DFT results

Crystal  Symmetry  Case  Method  Remark  Result
trigonal GeBi2Sb2Te7  #164  -  r²SCAN  doubtful: it includes the strain energy of another functional's geometry  formation energy -0.16 eV/atom
rhombohedral MgLa2Te4  #166  -  optPBE-vdW  -  formation energy -1.31 eV/atom
cubic TbPtAs  #216  -  PBEsol  -  volume 21.3 Å³/atom
orthorhombic Ga4AlAs3Sb2  #44  +1.5% biaxial strain in the (100) plane  SevenNet-0+D3(BJ) (machine-learned potential)  -  energy relative to the unstrained cell 3.312 meV/atom; mean in-plane stress, positive in tension 1.405 GPa
monoclinic KrF3  #14  -  r2SCAN+D3(BJ)  doubtful  hole mass (harmonic mean over directions) 6.354 m_e
VPtS2Se2  Pm  -  PBEsol+DMFT  -  largest lasting moment of a d shell in the paramagnet 1.018 μB; largest instantaneous moment of a d shell 2.027 μB; mass enhancement of the quasiparticles 1.804
In3Al2P3Sb2  Imm2  -0.5% uniaxial strain along [100]  r²SCAN  -  hole mass (harmonic mean over directions) 0.200 m_e; energy relative to the unstrained cell 0.200 meV/atom; uniaxial stress, positive in tension -0.471 GPa
rhombohedral CuCo4NiGa2  #166  -  PBEsol  -  magnetic moment 0.42 μB/atom